Zr2VTa (R-3m); v2-sregTM (remark: not the ground state); calculated band gap: 0.00 eV
In5P4Sb (Imm2), -3.6% biaxial strain in the (100) plane; r²SCAN; atomic volume: 26.2 Å3/atom
Ta3Mn (P4/mmm); HSE; atomic volume: 16.3 Å3/atom
InGaAsBi (I212121); r²SCAN+D3(BJ) (remark: doubtful: it includes the strain energy of another functional's geometry); E_form: -0.16 eV per atom
HfTaIn4 (P4/mmm), +2% biaxial strain in the (001) plane, other dimensions held; GGA-PBEsol (remark: without LO-TO splitting); top zone-centre optical mode: 162 1/cm
ordered AlP0.5Sb0.5 (Pmc21); PET-MAD-S 1.6 (machine-learned potential); Tr(κL)/3 at room temperature: 28.11 W/m-K; orientation-averaged phonon thermal conductivity at room temperature for isotopically pure material: 28.56 W/m-K
V3Mn (P4/mmm); r²SCAN; atomic volume: 12.4 Å3/atom
CsInZrF6 (C2); GGA-PBEsol; softest optical mode frequency at q = 0 (negative if unstable): -26.13 1/cm; ε∞ (isotropic average): 2.326; long-wavelength index of refraction (isotropic average): 1.525
ZnMoN2 (P63/mmc); r²SCAN; softest optical mode frequency at q = 0 (negative if unstable): 71.72 1/cm; Tr(κL)/3 at room temperature: 14.63 W/m-K; κL perpendicular to c at room temperature: 18.75 W/m-K; c-axis lattice thermal conductivity at room temperature: 6.401 W/m-K; orientation-averaged phonon thermal conductivity at room temperature for isotopically pure material: 15.98 W/m-K
ordered Al0.25In0.75Te (I422); PET-OMat-S (machine-learned potential); maximum phonon frequency at Γ (simulation cell): 177.4 1/cm
NiGeN2 (P63/mmc); SCAN; N(E) within ~0.2 eV of EF: 0.291 states/eV per atom
In7P2As5 (R3m); GGA-PBEsol; single-crystal elastic constant C44: 24.34 GPa; polycrystalline Poisson's ratio ν (Hill average): 0.295; hardness (Vickers, empirical estimate): 4.174 GPa; aggregate compressional wave velocity VP: 4.208 km/s; speed of sound (shear waves, polycrystal): 2.268 km/s; Debye temperature (elastic): 250.1 K
anatase hafnium(IV) oxide, +1% uniaxial deformation along [001]; GGA-PBEsol; strain energy Es: 0.539 meV atom⁻¹; axial stress under uniaxial loading (tensile positive): 1.400 GPa
Mg7S5SeTe (R3m); MACE-MPA-0 (machine-learned potential); incompressibility: 66 GPa
V2MnOs2 (I4mm); HSE; calculated band gap: 0.00 eV
NbRuIrCo (Pmmm); SCAN; N(E) within ~0.2 eV of EF: 0.736 states/eV per atom; average vF: 4.352 10⁵ m/s